DFT results

[r2SCAN] Ca₃CdCrO₆ (space group R3̄c): calculated gap between filled and empty bands at the mesh's k-points, which can be wider than the band gap (0 if under 0.1 eV) = 0.00 eV
[PBE+U] Ti₃VO₆ (space group Cmmm): calculated gap between filled and empty bands at the mesh's k-points, which can be wider than the band gap (0 if under 0.1 eV) = 0.00 eV
[r2SCAN] CaCoV2O7 (space group P21): calculated gap between filled and empty bands at the mesh's k-points, which can be wider than the band gap (0 if under 0.1 eV) = 0.51 eV
[PBE+U] EuCoZn₁₂ (space group Fm3̄c): calculated gap between filled and empty bands at the mesh's k-points, which can be wider than the band gap (0 if under 0.1 eV) = 0.00 eV
[PBE+U] Cr₂Rh₂O₇ (space group Fd3̄m): calculated gap between filled and empty bands at the mesh's k-points, which can be wider than the band gap (0 if under 0.1 eV) = 0.00 eV
[PBE+U] LiCoFeF₆ (space group P321): calculated gap between filled and empty bands at the mesh's k-points, which can be wider than the band gap (0 if under 0.1 eV) = 2.59 eV
[PBE] ZrV₄Ni₅Sn₅ (space group R3m): calculated gap between filled and empty bands at the mesh's k-points, which can be wider than the band gap (0 if under 0.1 eV) = 0.00 eV
[r2SCAN] Cs₂MnCo₂O₄ (space group Cc): calculated gap between filled and empty bands at the mesh's k-points, which can be wider than the band gap (0 if under 0.1 eV) = 1.33 eV
[PBE+U] Sr2CaMn3O6 (space group Fmmm): calculated gap between filled and empty bands at the mesh's k-points, which can be wider than the band gap (0 if under 0.1 eV) = 0.77 eV
[PBE+U] double perovskite Gd₂NiRuO₆: calculated gap between filled and empty bands at the mesh's k-points, which can be wider than the band gap (0 if under 0.1 eV) = 0.00 eV
[PBE] Mg₂Tb₃Nd₅Ni₂ (space group F4̄3m) (remark: 4f levels left out): calculated gap between filled and empty bands at the mesh's k-points, which can be wider than the band gap (0 if under 0.1 eV) = 0.00 eV
[PBE] TbNdNi₂As₂ (space group P6₃/mmc) (remark: 4f levels left out): calculated gap between filled and empty bands at the mesh's k-points, which can be wider than the band gap (0 if under 0.1 eV) = 0.00 eV